Relaxed structures from a DFT study of an ordered monolayer of the carboxylic acid C7HF5O2 (R-COOH → RCOO* + H*, R = pentafluorophenyl, H* on a surface anion) on bare rutile TiO2(110)

They can include metastable forms, forms that only their symmetry keeps from distorting, and reference structures, such as a clean host or a free molecule. Many lattices were held, and may come from another functional. Learned potentials proposed many of the starting structures, and made any amorphous part.

A slab (14 C, 10 F, 12 H, 69 O and 30 Ti atoms), relaxed in rev-vdW-DF2 with the first 45 atoms held:
135
Lattice="11.9034 8.7167 0 -3.8299 5.23 0 0 0 36" pbc="T T F"
H -3.136 5.734 1
H -0.756 7.477 1
H 1.625 9.221 1
H 4.006 10.964 1
H 6.386 12.707 1
H -0.01 4.998 1.433
H 2.371 6.741 1.433
O -1.346 6.812 1.391
H 4.751 8.485 1.433
O 1.035 8.555 1.391
H 7.132 10.228 1.433
O 3.415 10.299 1.391
O 5.796 12.042 1.391
H 9.513 11.971 1.433
O 8.177 13.785 1.391
O -1.915 2.615 2.001
O 0.466 4.358 2.001
O 2.846 6.102 2.001
O 5.227 7.845 2.001
O 7.608 9.588 2.001
Ti 0 0 3.27
Ti 2.381 1.743 3.27
O 0.441 1.895 3.27
Ti -0.725 3.487 3.27
Ti 4.761 3.487 3.27
O 2.821 3.639 3.27
O -1.89 5.078 3.27
Ti 1.656 5.23 3.27
Ti 7.142 5.23 3.27
O 5.202 5.382 3.27
O 0.491 6.821 3.27
Ti 4.037 6.973 3.27
Ti 9.523 6.973 3.27
O 7.583 7.125 3.27
O 2.871 8.565 3.27
Ti 6.417 8.717 3.27
O 9.964 8.869 3.27
O 5.252 10.308 3.27
Ti 8.798 10.46 3.27
O 7.633 12.052 3.27
O -1.915 2.615 4.538
O 0.466 4.358 4.538
O 2.846 6.102 4.538
O 5.227 7.845 4.538
O 7.608 9.588 4.538
O -3.786 5.226 5.313
O -1.439 6.947 5.325
O 0.966 8.714 5.321
O 3.316 10.433 5.305
O 5.717 12.191 5.298
O 2.43 4.195 6.535
O 7.186 7.677 6.525
Ti -0.239 7.828 6.509
O 9.56 9.412 6.529
O 5.691 9.742 6.542
Ti 4.494 11.297 6.464
Ti 6.947 13.089 6.478
O 0.037 2.44 6.572
Ti -1.895 2.599 6.632
O -1.464 4.495 6.596
O 4.816 5.947 6.566
Ti -2.595 6.099 6.618
Ti 2.855 6.081 6.625
O 0.925 6.246 6.562
Ti 5.238 7.837 6.58
O 3.307 7.994 6.575
Ti 2.122 9.565 6.605
Ti 7.634 9.573 6.593
O 8.051 11.464 6.56
Ti 0.489 4.34 6.673
O 5.699 12.2 7.842
O -1.421 6.986 7.875
O 0.94 8.709 7.877
O 3.363 10.472 7.869
O 8.054 13.915 7.875
O 2.856 6.065 8.54
O 5.279 7.891 8.539
O 9.966 11.266 8.546
O 0.529 4.344 8.553
O 7.635 9.531 8.561
Ti 5.7 12.197 9.626
O -1.874 5.047 9.733
O 0.45 1.864 9.809
Ti -3.805 5.203 9.827
O 5.236 5.389 9.779
Ti -1.432 6.94 9.825
O 2.921 8.563 9.798
Ti 0.93 8.711 9.813
Ti 6.441 8.71 9.752
Ti 3.324 10.435 9.798
O 0.512 6.829 9.91
Ti 3.957 6.897 9.886
Ti -0.662 3.481 9.958
O 2.855 3.598 9.971
Ti 1.65 5.205 10.036
O 7.629 7.112 9.977
O 9.979 8.814 10
O 5.287 10.323 9.982
Ti 8.92 10.512 9.975
O 7.604 12.017 9.964
O -1.883 2.634 11.111
O 0.451 4.347 11.125
O 2.893 6.104 11.102
O 5.258 7.808 11.143
O 7.62 9.555 11.194
O -1.617 6.62 11.828
O 1.239 8.884 11.831
O 6.862 5.049 11.891
O -3.428 5.275 11.854
H 5.685 7.291 11.853
H 7.223 10.059 11.929
C -2.347 5.72 12.369
C 2.166 9.515 12.435
C -1.841 5.085 13.615
F 8.331 12.125 13.652
F -0.008 6.633 13.83
F 4.609 9.003 13.854
C 2.235 9.302 13.913
C -2.422 3.911 14.137
F 3.707 4.35 14.154
C -0.644 5.518 14.226
C 3.449 9.014 14.548
C 4.902 4.042 14.694
C -1.833 3.197 15.176
C -0.053 4.819 15.274
F 9.493 10.788 15.642
C -0.642 3.647 15.743
F 1.084 5.275 15.837
C 3.504 8.672 15.897
C 4.94 3.721 16.047
F 4.683 8.361 16.475
C 2.33 8.641 16.648
F -0.073 2.961 16.747
F 3.808 3.699 16.778
F 2.376 8.316 17.95
